Simulation summary

With r²SCAN with HSE06 band edges, we obtain for Mg3Nb2O8 (space group Cmce) (remark: only lower bounds) a p-type pinning energy E_pin(p) − E_VBM of 1.63 eV and an n-type pinning energy below the conduction band minimum of 0.83 eV.
With r²SCAN with HSE06 band edges, we obtain for Y4C7 (space group P2_1/c) a p-type pinning energy E_pin(p) − E_VBM of 0.44 eV and an n-type pinning energy below the conduction band minimum of -0.54 eV.